Within r2SCAN+rVV10, tetragonal Ta6ReAu [P4/mmm] is found to have a density ρ of 17.66 g/cm³, an energy relative to competing phases of 75 meV atom⁻¹, an atomization energy per atom of 7.87 eV/atom and a density of states at the Fermi level of 0.77 per eV per atom. Cu4BiP10 [R3m] was studied in r2SCAN, where its density ρ equals 4.66 g/cm³, its energy relative to competing phases equals 23 meV atom⁻¹, its atomization energy per atom equals 3.58 eV/atom and its density of states at the Fermi level equals 0.20 per eV per atom. cubic PuPt2 [Fd-3m] was studied in r2SCAN (remark: the magnetic order is undecided), where its largest site-resolved magnetic moment equals 5.04 Bohr magnetons, its magnetic polarization J equals 1.06 T and its magnitude of the spin polarization at the Fermi level equals 52 %. DyCu5Ga7 [Imm2] was studied in r2SCAN, where its ΔEf equals -0.27 eV/atom. Within r2SCAN+rVV10, the (001) monoclinic PdSeO3 surface [P21/m] is found to have an electron affinity χ from a semilocal functional of 4.21 eV and an IE (semilocal DFT) of 5.54 eV. NiAs-type TiSb [P63/mmc] (face: (0 0 1)) was studied in PBEsol (remark: with most of the surface rearranged), where its A({001})/A_total from the Wulff construction equals 0.0 %. monoclinic CuC6O2NH4 [P21/c] was studied in r2SCAN+rVV10, where its stabilisation energy of the self-trapped hole relative to the delocalised hole equals 0.217 eV and its STH level depth equals 0.63 eV. Within band alignment in G0W0 (on r2SCAN's bands), a (101) slab of keatite (SiO2) [P43212] is found to have an IP (G0W0, most stable surface) of 10.87 eV and an E_vac − E_CBM (G0W0, most stable face) of 1.33 eV. In the lab, SiO2 (amorphous) shows an ionisation energy of 9.4 eV. In the lab, SiO2 (phase not stated) shows an electron affinity of 0.9 eV.